Calculated properties

Crystal	Functional	Remark	Result
Ag(111) on TeO2(100) (paratellurite structure)	r2SCAN+rVV10	this method failed a lab check: a work of adhesion's change between two substrates	work of separation 0.370 J/m²; work of adhesion (at most twice the metal's surface energy) 0.371 J/m²; contact angle 134 degrees
orthorhombic Ba₂ZnSb₂(010) on hexagonal CdSe(112̄0)	r2SCAN+rVV10	-	work of separation 0.814 J/m²; shortest distance across 2.92 Å; interface dipole -2.43 eV
tetragonal VNi₃(112) on cubic PbSe(111)	r2SCAN+rVV10	-	shortest distance across 2.32 Å; interface dipole 1.87 eV
BiOCl on SnSb2Te4	r2SCAN+rVV10	-	binding energy 12.3 meV/Å²; spacing 3.50 Å; interface dipole -0.0220 eV